Calculations on Hg at the Al position (4-fold site) in Al2MgO4 [R3m] (substituted fraction x = 1/8) with DFT (LDA) yield a theoretical largest Eg near the Fermi energy of 2.580 eV and a theoretical gap between the highest occupied and lowest unoccupied levels of 0.000 eV.